{"compound": "pristine Si₀.₅Ge₀.₅(100) in the p(2×2) asymmetric-dimer configuration", "system": "recoil ejection of Ge from the surface, kick along the outward normal to Ge, 3 Ge-Ge and 1 Ge-Si bonds to the surface, 1.50 Å below the highest atom, 1.22 nm² cell at 0 K", "method": "r2SCAN", "remark": "Bader's method divides the host's own bonds unreliably", "initial Bader charge of the Ge recoil atom [e]": -0.13, "mean Bader charge on the bonded Ge neighbors before the kick [e]": -0.07, "mean Bader charge on the bonded Si neighbors before the kick [e]": 0.03}
{"compound": "monoclinic zirconia", "space_group": "P2₁/c, #14", "system": "Ge replacing Zr neighboring Si replacing Zr, defect charge 0, C1 point symmetry", "method": "HSE06 at r2SCAN's lattice", "⟨d(Si–O)⟩ over 4 O neighbors of the defect Si [Å]": 1.665}
{"compound": "loss of CH₃CH(CH₂)CH₃ from adsorbed Al(CH₃CH(CH₂)CH₃)(CH₃O), giving Al(CH₃O)* + CH₃CH(CH₂)CH₃* on Al-terminated D023-ZrAl₃(110)", "method": "rev-vdW-DF2", "remark": "this method puts whole depositions too far uphill", "ΔE_rxn (species adsorbed separately) [eV]": 0.73}
{"compound": "interstitial O near the interfaces of HfO₂ on an interfacial SiO₂ layer on Si(001)", "system": "0.1 Å into the amorphous SiO2 from interface 2, the first interface of SiO2 with HfO2, bonded to 1 Hf + 1 O + 1 Si at charge 0, bonded to 1 Hf + 1 Si at charge -2", "method": "HSE06", "remark": "one site in one model; one charge is only metastable; the defect moves or rebonds away from this site; its depth differs with its charge; this method missed its lab check", "E(0/-2) − EV, with EV of Si [eV]": -1.49, "trap depth below the Si conduction band, 0/-2 transition [eV]": 2.61, "thermodynamic charge-state transition energy (0/-2) measured from the valence band top of amorphous SiO₂ [eV]": 2.02, "CTL (0/-2) depth below the a-SiO₂ CBM [eV]": 5.45, "thermodynamic charge-state transition energy (0/-2) measured from the valence band top of amorphous HfO₂ [eV]": 1.71, "CTL (0/-2) depth below the a-HfO₂ CBM [eV]": 3.85}
{"compound": "m-hafnium oxide", "system": "Ca replacing Hf neighboring an interstitial Li atom, charge 0, spin 1/2, about C1 symmetry, nucleus: Hf with 7 O at 2.05 to 2.24 Å, 2.12 Å from the atom with the most spin", "method": "r2SCAN on HSE06 geometries", "remark": "this charge is never the stable one; the isotropic part lacks core polarization", "isotropic hyperfine coupling constant of ¹⁷⁷Hf [MHz]": -15.3, "axial part (A∥ − A_iso)/2 of the ¹⁷⁷Hf hyperfine tensor [MHz]": -0.51}
{"compound": "OH/H-terminated GaN(101̄0) (OH on every top Ga, H on every top N) with 6.1 HF nm⁻² adsorbed", "system": "removal of one surface atom as NH3(g), 0.99 nm² supercell", "method": "RPBE//r2SCAN+rVV10", "remark": "not checked against measurements; a rebuilt layer, which a real surface needn't reach; an upper bound", "energy cost of removal at the easiest site found, with any ligands abstracted from the surface [eV]": 0.84}
{"compound": "single Cr atom adsorbed at an A-type, square-microfaceted step of Pd(111)", "method": "transition-state theory on RPBE with PBEsol's prefactor", "remark": "the same calculation in r2SCAN+rVV10 missed its lab check on barriers; the slab's magnetism may be an artefact; only a scale, as the barrier is under 3 kT", "terrace hopping rate per path at 25 °C [s⁻¹]": 1.4e+11, "terrace hopping rate per path at 100 °C [s⁻¹]": 2.4e+11, "terrace hopping rate per path at 250 °C [s⁻¹]": 4.6e+11, "terrace hopping rate per path at 400 °C [s⁻¹]": 6.5e+11}
{"compound": "bare GaAs(110)", "system": "N atom (bonded to 2 C and Si) of intact adsorbed SiMe2(NMe2)2, coverage 0.74 per nm²", "method": "r2SCAN ΔSCF on r2SCAN+rVV10 geometries", "remark": "not checked against measurements", "N 1s CLS (ref.: N bonded to 2 C and 1 Si in BDMADMS gas) [eV]": 0.18, "ΔBE_initial(N 1s) vs. N bonded to 2 C and Si in SiMe2(NMe2)2(g) [eV]": 1.49, "final-state contribution to the N 1s binding-energy shift relative to N bonded to 2 C and Si in gas-phase SiMe2(NMe2)2 [eV]": -1.31}
{"compound": "germanium", "system": "As at a substitutional site neighboring S at a substitutional site, at the measured lattice, charge +1, C3v symmetry, local vibrational mode: the only one, 2-fold degenerate", "method": "HSE06", "harmonic vibrational frequency (64-site supercell, single k-point) [cm-1]": 314}
{"compound": "a shorted capacitor of wurtzite Al0.67Sc0.33N (0001) between Ti-ended TiN(111) electrodes", "system": "8 cation planes thick, ordered alloy with zigzag chains of the rarer cation, rock-salt TiN strained to fit the film, single domain, with Al in place of the metal of the electrode's first plane at its top interface, at the top electrode", "method": "TASK on r2SCAN+rVV10 geometries", "remark": "the same calculation in r2SCAN+rVV10 missed its lab check; the electrode is strained by up to 5.6%; an interface reacted; includes any change in the interface's bonding", "Φn(P away from electrode) − Φn(P toward electrode) [eV]": -1.18}
{"compound": "rutile tin dioxide", "space_group": "P4₂/mnm, #136", "system": "Sb replacing Sn neighboring a vacant Sn site, charge -2, spin 1/2, about C1 symmetry, nucleus: O with 3 Sn at 2.07 to 2.09 Å, 2.62 Å from the atom with the most spin", "method": "PBEsol on HSE06 geometries", "remark": "not fully relaxed", "¹⁷O isotropic hyperfine coupling constant [MHz]": -8.54, "anisotropic part b of the ¹⁷O hyperfine interaction (A∥ = a_iso + 2b) [MHz]": -18.3, "nuclear quadrupole coupling constant of ¹⁷O [MHz]": 4.85, "spin-up minus spin-down electron count in the atom's Voronoi cell [electrons]": 0.112}
{"compound": "a-In–Ga–Zn–O with cation ratio In:Ga:Zn = 3:1:1", "system": "O atom (bonded to 2 In and 2 Ga; 2.91 Å from the defect) at interstitial H (charge +1; as a hydroxyl; nearest metals Ga at 2.4 Å, Zn at 2.4 Å, Zn at 2.7 Å, In at 3.0 Å and In at 3.2 Å)", "method": "HSE06 on r2SCAN geometries", "remark": "such values missed their lab check; a learned potential made the glass", "¹⁷O quadrupole coupling C_Q (eQV_zz/h) [MHz]": 2.90}
{"compound": "otherwise adsorbate-free InAs(110) surface", "system": "reaction AsH2C(CH3)3(g) + Cl* → AsHC(CH3)3* + HCl(g) (exchange with a surface group; the molecule's H atom bonds to the surface group's Cl atom, and the rest of the molecule stays on the surface) at a surface In atom, H on an adjacent As, 1.57 nm² surface cell", "method": "RPBE//r2SCAN+rVV10", "remark": "not checked against measurements; a lower path may exist; no saddle was found; the barrier may be largely the molecule's release from another site", "activation barrier relative to the adsorbed state [eV]": 1.18}
{"compound": "HZO", "space_group": "Pc, #7", "system": "La replacing Hf neighboring W replacing Hf, polar orthorhombic phase, Hf and Zr in alternate (001) planes, charge -1, spin 1, about C1 symmetry, nucleus: Hf with 7 O at 2.04 to 2.24 Å, 3.46 Å from the atom with the most spin", "method": "PBEsol on HSE06 geometries", "spin-up minus spin-down electron count in the atom's Voronoi cell [electrons]": 0.006}
{"compound": "α-cristobalite SiO₂(101) with 4.9 × 10¹⁴ Cl atoms/cm²", "system": "one impact of a neutral 25 eV Ar atom, 0° incidence (along the normal), aimed 0.1 Å from the top Si atom, passing an Cl 1.9 Å above the top at 0.79 Å and an Si at the top at 0.10 Å, slab temperature 0 K, at the time the force on the projectile peaks", "method": "PBEsol on r2SCAN geometries", "remark": "not checked against measurements; one trajectory, not a mean", "system potential energy measured from that of the unperturbed target and the free projectile [eV]": 10.03}
{"compound": "amorphous In-Ga-O with In:Ga = 1:2", "system": "Ga atom (bonded to 4 O; 3.75 Å from the defect) at an O vacancy (charge +2; the missing O was bonded to 2 In and 1 Ga; nearest metals Ga at 2.0 Å, In at 2.1 Å, In at 2.5 Å, In at 3.0 Å and In at 3.2 Å)", "method": "HSE06 on r2SCAN geometries", "remark": "such values missed their lab check; a learned potential made the glass; the sign means little, as η is near 1", "⁷¹Ga quadrupolar coupling constant C_Q [MHz]": -18.1}
{"compound": "reaction Co(tmeda)Cl2* → Co(CH3N(CH2)CH2CH2N(CH3)CH3)Cl2* + H* on Co/Si-terminated CoSi(100) precovered with 10.2 H per nm²", "system": "1.56 nm² cell, tmeda: tetramethylethylenediamine", "method": "rev-vdW-DF2", "remark": "this method missed its lab check on clean surfaces' barriers", "forward barrier Ea,fwd, referenced to the adsorbed reactant [eV]": 1.83, "ETS − E(gas-phase reactant) [eV]": 0.34}
{"compound": "Al₄Sb₃As", "space_group": "P4̄3m, #215", "system": "S replacing As, ordered compound, μi set to the pure elements", "method": "rev-vdW-DF2 with HSE06 band edges", "remark": "not checked against measurements", "defect formation energy at mid-gap [eV]": -0.28, "most stable charge state with the Fermi level at midgap [e]": 1}
{"compound": "nitrided SiO₂ layer on the basal faces of 4H-SiC", "system": "Si atom (bonded to 4 O at 1.59 to 1.89 Å; 2.7 Å from the defect's centre; 5.9 Å into the amorphous SiO2 from the interface at the Si face (0001) of 4H-SiC) at an O vacancy (charge +2; 4.3 Å into the amorphous SiO2 from the interface at the C face (000-1) of 4H-SiC) in a stack", "method": "HSE06", "remark": "one small model of the interface; atoms move off their sites", "silicon partial atomic charge (IAO scheme, ground state) [e]": 1.85}
{"compound": "bixbyite In2O3", "space_group": "Ia-3", "system": "Gd on In's site, C2-symmetric In site, neutral, 1e20 defects/cm³", "method": "r2SCAN + T-matrix and Boltzmann transport", "remark": "this method missed its lab check", "LTC at 300 K with the defect modelled solely by its mass difference ΔM [W/m-K]": 13.2, "LTC at 300 K with the defect modelled solely by changes in interatomic force constants [W/m-K]": 13.2}
{"compound": "first transition state in the aqueous cleavage of the Ge-Ge bond of Ge(GeH3)(OH)2-GeH3 (a cluster model of germanium) by HF2⁻", "system": "4 further explicit waters, etchant at 1 mol/L, associative path; at this point: Ge-F forms", "method": "B3LYP-D4/C-PCM", "length of the Ge–Ge bond to the leaving group [Å]": 2.449, "imaginary frequency magnitude [cm-1]": 62, "Ge-F distance (forming bond) [Å]": 2.669, "bond angle between the attacking and departing groups [degrees]": 88}
{"compound": "an extra Mo atom in amorphous Zn2SiO4", "system": "mean over cells' lowest sites", "method": "r2SCAN", "remark": "not checked against measurements; a learned potential made the glass", "(+4/+3) transition level above the valence band [eV]": 0.81}
{"compound": "sapphire (alumina)", "system": "C replacing O neighboring Zn replacing Al, most stable configuration of each charge state", "method": "DD-r2SCAN", "remark": "its two charges lie on unlike sites or axes; not checked against measurements", "(+1/-1) transition level above the valence band [eV]": 4.28, "pressure coefficient of the (+1/-1) transition level relative to the valence band maximum [meV/GPa]": 6, "linear pressure coefficient of E_CBM − ε(+1/-1) [meV/GPa]": 44}
{"compound": "amorphous Ga2O3", "system": "O atom (bonded to 3 Ga; 2.60 Å from the defect) at interstitial H (charge -1; as H on metal; nearest metals Ga at 1.6 Å, Ga at 2.3 Å, Ga at 3.0 Å, Ga at 3.1 Å and Ga at 3.2 Å)", "method": "LAK on r2SCAN geometries", "remark": "such values missed their lab check; a learned potential made the glass; usually not the lowest form at this charge", "¹⁷O quadrupole coupling C_Q (eQV_zz/h) [MHz]": 4.99}
{"compound": "the reaction Ta(CH3O)4N* → Ta(CH3O)4* + N* on N-terminated ε-TaN(10-11)", "method": "harmonic transition-state theory on RPBE//rev-vdW-DF2", "remark": "the saddle has no imaginary mode on a rigid slab; the barrier may be too low, as DFT didn't follow the whole path", "base-10 logarithm of the forward reaction rate constant in s⁻¹ at 200 °C": 2.4, "base-10 logarithm of the forward reaction rate constant in s⁻¹ at 300 °C": 4.2, "base-10 logarithm of the forward reaction rate constant in s⁻¹ at 400 °C": 5.5, "log10(k_rev/s⁻¹) at 300 °C, per site at unit coverages": 4.0}
{"compound": "(100) facet of δ-ZnCl₂", "system": "top Zn atom (originally bonded to 4 Cl) carrying 1 I (the surface has 1 Cl fewer), 1.82 nm² supercell", "method": "r2SCAN+rVV10", "Bader charge q of the zinc atom [e]": 1.09, "Zn atom outward displacement [Å]": 0.08, "shortest Zn–surface bond length [Å]": 2.27, "no. of Zn-surface bonds left": 3}
{"compound": "beta-silicon nitride", "system": "B replacing Si neighboring O replacing N, N site with Si coordination number 3 and average bond distance 1.74 Å, supercell moment 1 μB for charge -1, 0 μB for charge -2, metastable atomic arrangement for charge -2", "method": "r2SCAN", "remark": "one charge is never the lowest (negative U); the pair isn't bound at some charges; this method missed its lab check", "(-1/-2) double acceptor level above the valence band [eV]": 4.67, "(-1/-2) double acceptor level below the conduction band [eV]": 0.32}
{"compound": "wurtzite-type AlN with zinc substituted on 16.7% and titanium on 16.7% of the cation sites", "system": "(0001) epitaxial film, -3% biaxial strain, alloy modeled by one Al₃₂Zn₈Ti₈N₄₈ SQS, polarization reversal of 48 formula units along the lowest path found without constraints", "method": "r2SCAN+rVV10", "remark": "not checked against measurements", "ΔEsw (switching barrier) [meV per formula unit]": 89.6}
{"compound": "ZrSiO4", "space_group": "I41/amd", "system": "vacancy of Zr, net spin 1 μB at charge -3 and 0 μB at charge -4", "method": "DD-r2SCAN", "remark": "one charge is never the lowest (negative U); the carrier changes its orbital on the way; from an extrapolated curve; such barriers missed their lab check, and real ones can be far lower", "hole capture barrier Eb (classical, CCD, initial charge state q = -4) [eV]": 0.23}
{"compound": "H out-diffusion at the stepped Rh(211) surface", "system": "11 H* per cell, areal density 15.5 nm⁻², weakest-binding H emerging from its minimum-energy site ≤ 2.15 Å deep to its minimum-energy surface site, other H* staying adsorbed", "method": "RPBE on rescaled rev-vdW-DF2 geometries", "remark": "not checked against measurements", "ZPE-uncorrected overall barrier [eV]": 0.13}
{"compound": "a-In–Ga–Zn–O with cation ratio In:Ga:Zn = 1:3:6", "system": "O atom (bonded to 1 In, 1 Ga and 2 Zn; 3.47 Å from the defect) (the higher in shift of 2 such) at an O vacancy with one H 3.6 Å away (charge -1; as H on metal; the missing O was bonded to 4 Zn; the metals nearest to the vacant site are Zn at 1.6 Å, In at 1.6 Å, Zn at 1.9 Å, Zn at 3.3 Å and Zn at 3.5 Å)", "method": "r2SCAN", "remark": "not checked against measurements; a learned potential made the glass; metals trap two of the electrons, and in HSE06 such forms are almost never as stable as charge +1; without the cell's charged background, about 0.2 eV higher per unit of positive charge; with the core hole its sign may differ", "O 1s binding energy shift without final-state effects, relative to the O average in the defect-free film [eV]": 0.28, "O 1s BE shift (initial state only, same atom, defective minus pristine) [eV]": 0.14}
{"compound": "hexagonal La₂O₃(0001) hydroxylated to 10.0 OH/nm²", "system": "reaction O-ZrCl3* + H2O → O-ZrCl2(OH)* + HCl (co-reactant's ligand exchange; following O-H* + ZrCl4 → O-ZrCl3* + HCl; the grafted Zr is bonded to one O and two OH of the surface), 1.20 nm² supercell", "method": "HSE06-D3(BJ)//r2SCAN+rVV10", "remark": "r2SCAN+rVV10 missed its lab check on barriers; the barrier may be largely the molecule's release from another site", "activation barrier relative to the adsorbed state [eV]": 1.16, "energy of the transition state above the separated reactants [eV]": 0.22, "reverse activation barrier with an intermediate as starting state [eV]": 0.24, "overall energy barrier including desorption (largest rise from any state to a later one) [eV]": 1.67}